Calculated properties

1. monoclinic MgZn2 [C2/c, monoclinic], (001)-oriented surface, t_film = 7.2 Å: GGA-PBEsol E_surf 0.58 J/m^2
2. tetragonal AlCaCu [I4/mmm, tetragonal], (100)-oriented surface, t_film = 6.5 Å: MACE-MPA-0 (machine-learned potential) E_surf 0.83 J/m^2
3. orthorhombic CHf2NZr2 [Cmmm, orthorhombic], (100)-oriented surface, t_film = 11.3 Å: r2SCAN+SOC (remark: doubtful: it includes the strain energy of another functional's geometry) E_surf 2.20 J/m^2
4. HgGeSe [Pmn21], (110) surface, 13.3 Å film: GGA-PBEsol E_surf 0.25 J/m^2
5. tetragonal CoPt2 [I4/mmm, tetragonal], (100)-oriented surface, t_film = 4.0 Å: HISS (remark: doubtful: it includes the strain energy of another functional's geometry) E_surf 2.00 J/m^2
6. rhombohedral BaSrTe2 [R3m, rhombohedral], (11-20)-oriented surface, t_film = 7.0 Å: GGA-PBEsol E_surf 0.56 J/m^2
7. orthorhombic NiSi [Pmmn, orthorhombic], (100)-oriented surface, t_film = 5.9 Å: MACE-MPA-0 (machine-learned potential) (remark: doubtful) E_surf 1.67 J/m^2
8. monoclinic F2O4Pb2Se [C2/c, monoclinic], (110)-oriented surface, t_film = 8.7 Å: LDA E_surf 0.39 J/m^2